Calculated properties

Nd5Th3P8 (space group No. 166) / phonons alone in r2SCAN, at 300 K / mean free path of conduction electrons at room temperature with the r2SCAN meta-GGA 12.7 nm